Computed values

Compound; Symmetry; Case; Functional; Remark; Result
bare TiN(100); -; inhibitor layer of isopropanol (bound by iPrOH → C3H7O* + ½ H2), 1.78 nm² cell; RPBE//r²SCAN+rVV10; "r2SCAN+rVV10 missed its lab check on layers' densities and losses; its electronic state is in doubt"; "mean reaction energy of the molecules added between 3.4 and 3.9 per nm² -0.63 eV; mean reaction energy of the molecules added between 3.9 and 4.5 per nm² 0.56 eV; mean reaction energy of the molecules added between 4.5 and 5 per nm² 1.41 eV; mean reaction energy of the molecules added between 5 and 5.6 per nm² 2.57 eV"
gaseous SbS2⁺; -; singlet, rearranged, cation of: antimony disulfide; ωB97X-D3(BJ); -; "harmonic vibrational frequency of mode 1 of 3 (ascending order) 362 cm^-1; harmonic vibrational frequency of mode 2 of 3 (ascending order) 370 cm^-1; harmonic vibrational frequency of mode 3 of 3 (ascending order) 558 cm^-1"
LaGa2; P6/mmm; r2SCAN structure; HSE06; the lattice has imaginary phonons at 295 K in one or more functionals; "ρ₀λ product along a (constant mean free path approximation) 16.2 ×10⁻¹⁶ Ω m²; product of bulk resistivity and electron mean free path for current along c, with constant mean free path 21.5 ×10⁻¹⁶ Ω m²; ρ×λ figure of merit (constant mean free path, from the isotropic average of the conductivity tensor) 17.7 ×10⁻¹⁶ Ω m²"
Si at the Ru(0001)/N-terminated wurtzite AlN(000-1) coincidence interface; -; one solute atom per 0.76 nm², matched at 4:3 surface cells, rotated by 30°, AlN strained by 0.5% and 0.5%; RPBE; "the same calculation in r2SCAN missed its lab check; an idealized interface, with no sites tried inside the AlN"; change in ideal work of separation per segregant atom, Rice-Wang thermodynamic model, segregant on the Ru fracture surface (negative if embrittling) -0.24 eV